Crystal	Space group	System	Method	Remark	Result
Al(CH3CH(CH2)CH3)3I on the Al termination of Al3Ta(110)	-	-	rev-vdW-DF2	-	net QTAIM charge on the adsorbate -0.87 e; adsorption-induced work function shift Δφ for a surface area of 1.86 nm² per adsorbate 0.28 eV; highest harmonic vibrational frequency of the adsorbate 3003 cm^-1
alpha-quartz SiO2	P3221	Ge on Si's site next to a vacancy of O, charge +1, spin 1/2, about C1 symmetry, nucleus: Si with 4 O at 1.61 to 1.62 Å, 3.11 Å from the atom with the most spin	r²SCAN on HSE06 geometries	this charge is never the stable one	site spin magnetisation (Voronoi-cell integration) 0.009 electrons
beta-Ga2O3	C2/m	interstitial N, charge +1, spin 1, about Cs symmetry	r²SCAN on HSE06 geometries	such values missed their lab check; not corrected for spin contamination; values under 150 MHz may be the supercell's	axial ZFS DSS from the spin-spin interaction alone 31009 MHz; unsigned ZFS E value (electron spin dipolar term only) 95 MHz
H-terminated Ge(111) (one H per surface Ge atom)	-	etch step (*Ge)3GeH + CF2(g) → (*Ge)2GeH-CF2-*Ge (CF2 inserting into the Ge-Ge back bond), periodic slab with a lateral area of 1.25 nm²	transition-state theory on HSE06-D3(BJ)//r²SCAN+rVV10 with a ωB97M-V cluster correction	r2SCAN+rVV10 missed its lab check on barriers	log10 reaction rate (s⁻¹ per free site, from gas, 1 Torr, 25 °C) -19.2; log10 reaction rate (s⁻¹ per free site, from gas, 1 Torr, 250 °C) -10.4; log10 reaction rate (s⁻¹ per free site, from gas, 1 Torr, 600 °C) -5.6; log₁₀ of the surface reaction rate constant k (s⁻¹) from the adsorbed state at 25 °C -10.7
gaseous InFBr⁺	-	singlet, cation of: bromofluoroindium	ωB97X-D3(BJ)	-	In–F distance 1.857 Å; In–Br distance 2.315 Å; angle between the In–Br and In–F bonds 180 degrees
amorphous In-Ga oxide (In:Ga = 1:1)	-	O atom (bonded to 3 In and 1 Ga; to 2 In and 1 Ga without the defect; 2.95 Å from the defect) at interstitial H (charge -1; as a hydroxyl; nearest metals Ga at 2.5 Å, Ga at 2.5 Å, Ga at 2.5 Å, In at 2.5 Å and Ga at 3.1 Å)	r²SCAN	such values missed their lab check; a learned potential made the glass; metals trap two of the electrons, and in HSE06 such forms are almost never as stable as charge +1; includes a lasting rearrangement of the glass	¹⁷O QCC (C_Q) 3.69 MHz; electric field gradient asymmetry parameter 0.39
isolated neutral Ni–Mo atom pair	-	lowest state found, E_int/Vnn, with Vnn the nuclear repulsion energy	scalar-relativistic r²SCAN	not checked against measurements	Coulomb screening factor for atoms 2 Å apart -0.000122; Coulomb screening factor for atoms 2.2 Å apart -0.000179
cleavage of CH3C(C)CH* into CH3CC* and CH* on γ-TiAl(110) terminated by Al	-	-	harmonic transition-state theory on r²SCAN+rVV10//rev-vdW-DF2	the same calculation in rev-vdW-DF2 missed its lab check on barriers; the slab's lower magnetic state isn't used	lg(k_fwd/s⁻¹) at 200 °C 8.0; lg(k_fwd/s⁻¹) at 300 °C 8.8; lg(k_fwd/s⁻¹) at 400 °C 9.3; log10 of the backward rate constant in site⁻¹ s⁻¹ at 300 °C and unit coverages 3.8